DFT results

Formula, Space group, Method, Calculated bandgap [eV]
K2CeAg2Se4, C2/m, HSE06 hybrid DFT, 1.10